Simulation summary

Formula & System & Functional & Remark & Adsorption energy E_ads (negative = exothermic) [eV] \\
\hline
NH₂/β-Si₃N₄(0001) with 6.0 OH and 6.0 NH per nm² & intact molecule, surface coverage 0.67 nm^-2 & ωB97M-V//r²SCAN+rVV10 & not checked against measurements; the surface is metastable, as it has a lower form & -0.50 \\
HNEtMe adsorbed on bare monoclinic ZrO2(-111) & intact molecule, surface coverage 0.75 nm^-2 & r²SCAN+rVV10 & - & -1.58 \\
CF₄ on clean NiSi(010) (Pnma setting, b the shortest axis) & intact molecule, surface coverage 0.89 nm^-2 & rev-vdW-DF2 & not checked against measurements; the thin slab distorts; the surface is metastable, as it has a lower form & -0.14 \\
SiMe2(NMe2)2 adsorbed on bare Mo(110) & coverage 0.89 per nm², intact & vdW-DF2 & the same calculation in r2SCAN+rVV10 missed its lab check; at best metastable, as a reacted form is lower in r2SCAN+rVV10 & -0.80 \\
OH on Si(111) whose top Si atoms each carry one Cl & intact molecule, surface coverage 0.87 nm^-2 & ωB97M-V//r²SCAN+rVV10 & not checked against measurements & -1.88 \\
AlMe2Cl adsorbed on α-cristobalite SiO2(101) with 4.9 NH2 per nm² & intact molecule, surface coverage 0.61 nm^-2 & CCSD(T)-corrected RPA+rSE//r²SCAN+rVV10 & not checked against measurements; counts from the monomer, though the vapour can be largely dimers; the surface is metastable, as it has a lower form & -1.72 \\
(benzene)(1,3-cyclohexadiene)ruthenium adsorbed on TiN(111), with a full layer of O in the places of the next N & intact molecule, surface coverage 1.08 nm^-2 & vdW-DF2 & not checked against measurements; an idealized termination; a bond of the surface opens & -1.25 \\
EtNH2 adsorbed on bare cubic TaN(100), distorted & coverage 0.65 per nm², intact & r²SCAN+rVV10 & this method missed its lab check; the thin slab distorts; the surface is metastable, as it has a lower form & -1.63 \\